Simulation summary

amorphous SiO2 with 4.1 OH/nm², MoO2Br2 adsorbed on a full inhibitor layer of bis(dimethylamino)dimethylsilane (bound by SiMe2(NMe2)2 + H* → SiC4H12N* + C2H7N; 2.1 per nm²), A = 1.45 nm² per cell by r2SCAN+rVV10 (remark: one patch of a glass that a learned potential made; the slab has a lower form) => shortest Mo–N distance between the molecule and an inhibitor (Mo in the molecule, N in the inhibitor) 2.38 angstrom, elevation of the precursor's Mo above the highest non-hydrogen atom of the undisturbed layer 1.9 angstrom, net Bader charge of the adsorbed molecule -0.20 e